DFT-PBE run on ordered GaP0.25As0.5Sb0.25 (I-42m, no. 121) (remark: doubtful: the gap is so narrow that the bands may be inverted) finished: electron effective mass m* = 0.02 mₑ
DFT-PBE run on tungstic oxide (Cmcm, no. 63), shear strain of +1.5% between the [001] and [100] directions finished: electron effective mass m* = 0.37 mₑ; vs experiment: unstrained WO3 (P21/c): electron mass 0.9 m_e (298 K, approximate value)
BLYP+D3(BJ) run on silver tetrathiophosphate (I-42m, no. 121) finished: electron effective mass m* = 0.21 mₑ
LDA+U run on Sr2HfZrO6 (I4/m) finished: electron effective mass m* = 0.64 mₑ
PBE+D3 run on silicon dioxide (C2/c, no. 15) finished: electron effective mass m* = 0.53 mₑ; vs experiment: SiO2 (amorphous): electron mass 0.5 m_e (film, tunnelling effective mass, thermally grown thin oxide, Fowler-Nordheim tunnelling)
r²SCAN+rVV10 run on ordered Cd0.25Mg0.75S0.25Te0.75 (Pmm2, no. 25) finished: electron effective mass m* = 0.21 mₑ
GFN1-xTB (tight binding) run on ordered Sn0.125Si0.875C (Cm, no. 8), shear strain of +3% between the [001] and [010] directions finished: electron effective mass m* = 0.57 mₑ
DFT-r2SCAN run on ordered In0.5Ga0.5AlSe3 (Cm, no. 8), (001)-plane biaxial strain: +2.4% finished: electron effective mass m* = 0.27 mₑ
DFT-PBEsol run on BiSBr, sheet, -1.5% biaxial strain in its plane finished: electron effective mass m* = 0.15 mₑ
GFN1-xTB (tight binding) run on TiO2(B) (C2/m), +2.4% uniaxial strain along [001] (remark: doubtful) finished: electron effective mass m* = 2.42 mₑ; vs experiment: unstrained TiO2 (anatase, I41/amd): electron mass 1 m_e (approximate)
PBE+D3(BJ) run on ordered In0.75Ga0.25Te0.25Se0.75 (Cm, no. 8), -1% uniaxial deformation along [001] finished: electron effective mass m* = 0.08 mₑ
DFT-PBE run on Hf2SiN4 (Cc, no. 9) finished: electron effective mass m* = 1.39 mₑ